First-principles data

Task: estimate the r²SCAN+rVV10 result for a (1 0 1)-oriented surface of tetragonal NiRu2Y3 in #123 (9.6 Å film).
Answer: average DOS within approximately ±0.2 eV of the Fermi level 0.629 states/eV per atom